## a free-standing (111) film of 5 cation layers cut from monoclinic (P21/c) Hf0.5Zr0.5O2, Hf and Zr in alternate planes, with 3 HCl taken up on each face per 49 Å² cell
r2SCAN+rVV10 results
remark: not checked against measurements; sensitive to the arrangement of H
mean bond length in cation layer 1 (counted from the face with the higher vacuum level): 2.172 Å
mean bond length in cation layer 2 (counted from the face with the higher vacuum level): 2.131 Å
mean bond length in cation layer 3 (counted from the face with the higher vacuum level): 2.134 Å
mean bond length in cation layer 4 (counted from the face with the higher vacuum level): 2.134 Å
mean bond length in cation layer 5 (counted from the face with the higher vacuum level): 2.193 Å

## a free-standing (010) film of 4 cation layers cut from non-polar orthorhombic (Pbcn) ZrO2, indexed on a 5.0 × 5.6 × 5.2 Å cell, bare
r2SCAN+rVV10 results
remark: not checked against measurements; the Pbcn crystal isn't quite a minimum; it may have no barrier to the lower form; only metastable
mean bond length in cation layer 1 (counted from the surface, mean of both faces): 2.048 Å
mean bond length in cation layer 2 (counted from the surface, mean of both faces): 2.094 Å

## Pca2_1 HfO2 (011) slab in vacuum (8 cation layers), polar axis [001], NH3-covered surfaces (3 NH3/37 Å² each)
r2SCAN+rVV10 results
remark: not checked against measurements
mean bond length in cation layer 1 (counted from the polarization's positive face): 2.109 Å
mean bond length in cation layer 2 (counted from the polarization's positive face): 2.140 Å
mean bond length in cation layer 3 (counted from the polarization's positive face): 2.112 Å
mean bond length in cation layer 4 (counted from the polarization's positive face): 2.118 Å
mean bond length in cation layer 5 (counted from the polarization's positive face): 2.115 Å
mean bond length in cation layer 6 (counted from the polarization's positive face): 2.120 Å